According to DFT (r2SCAN), the (010) facet of dinickel silicide (Ni$_{2}$Si) (space group Pmmn, orthorhombic) (3.8 Å thin film) has a mean density of states in a window of roughly ±0.2 eV centred on E$_{F}$ of 0.967 states/eV per atom.
According to DFT (r2SCAN), the (100) surface of Cu2GeSSe2 (space group Imm2) (11.7 Å film) has a mean density of states in a window of roughly ±0.2 eV centred on E$_{F}$ of 0.403 states/eV per atom.
According to HSE12s+SOC, YbAl$_{2}$Ge$_{2}$ (space group P$\bar{3}$m1, trigonal) has a mean density of states in a window of roughly ±0.2 eV centred on E$_{F}$ of 0.107 states/eV per atom.
At the DFT (r2SCAN) level, a thin (001)-oriented layer of HfZr$_{2}$Rh$_{3}$ (slab thickness of about 15 Å, indexed in the ordered cell, Rh atoms nearest the surface replaced with Co) shows a mean density of states in a window of roughly ±0.2 eV centred on E$_{F}$ of 0.503 states/eV per atom.
At the OFR2 level, L12 YTl$_{3}$ shows a mean density of states in a window of roughly ±0.2 eV centred on E$_{F}$ of 0.493 states/eV per atom and a mean Fermi speed of 6.650 10⁵ m/s.
At the DFT-PBEsol level, CuAl$_{5}$(110) surface (space group Pmmm, orthorhombic) (9.0 Å thin film) (remark: doubtful) shows a mean density of states in a window of roughly ±0.2 eV centred on E$_{F}$ of 0.460 states/eV per atom.
At the r2SCAN+rVV10 level, V2MoCr (space group Fm-3m) shows a mean density of states in a window of roughly ±0.2 eV centred on E$_{F}$ of 0.833 states/eV per atom and a mean Fermi speed of 5.185 10⁵ m/s.
At the hybrid DFT (HSE06) level, Sc$_{4}$IrCu$_{2}$In (space group R$\bar{3}$m, rhombohedral) shows a mean density of states in a window of roughly ±0.2 eV centred on E$_{F}$ of 0.495 states/eV per atom.
According to rev-vdW-DF2, TaMoSi (space group P$\bar{6}$2m, hexagonal) has a mean density of states in a window of roughly ±0.2 eV centred on E$_{F}$ of 0.360 states/eV per atom.
According to HSEsol, La$_{6}$PSb$_{5}$(010) surface (space group C2/m, monoclinic) (13.5 Å thin film) has a mean density of states in a window of roughly ±0.2 eV centred on E$_{F}$ of 0.158 states/eV per atom.
At the HSE12s level, La$_{3}$CoAl$_{3}$Sn$_{2}$(10$\bar{1}$0) surface (space group P$\bar{6}$2m, hexagonal) (6.4 Å thin film) (remark: doubtful) shows a mean density of states in a window of roughly ±0.2 eV centred on E$_{F}$ of 0.654 states/eV per atom.
According to r2SCAN+SOC, Y$_{5}$TeSe$_{5}$(010) surface (space group C2/m, monoclinic) (8.6 Å thin film) has a mean density of states in a window of roughly ±0.2 eV centred on E$_{F}$ of 0.346 states/eV per atom.
At the BEEF-vdW level, La3Co2Ge4 (space group C2/m) shows a mean density of states in a window of roughly ±0.2 eV centred on E$_{F}$ of 0.593 states/eV per atom.
At the DFT (r2SCAN) level, SrMgPd$_{4}$Sn$_{2}$ (space group R$\bar{3}$m, rhombohedral) shows a mean density of states in a window of roughly ±0.2 eV centred on E$_{F}$ of 0.424 states/eV per atom.
According to optB88-vdW, BaMnCoP2 (space group I-4m2) has a mean density of states in a window of roughly ±0.2 eV centred on E$_{F}$ of 0.553 states/eV per atom.
According to r2SCAN+SOC, the (110) surface of Ru2Ir3Zn (space group P4/mmm) (3.8 Å film) has a mean density of states in a window of roughly ±0.2 eV centred on E$_{F}$ of 1.521 states/eV per atom.